Calculated properties

compound & space group & method & V/N [Å³ per atom] \\
\hline
monoclinic Li$_2$Hf$_2$IrPtAlSn & Cc & r2SCAN & 16.1 \\
monoclinic NaRh$_2$NbO$_6$ & C2/m & r2SCAN & 13.4 \\